With DFT (PBEsol), we obtain for CsAsCl6 (space group F-43m) (with the lattice vectors of CsVCl6) a K0 of 8 GPa.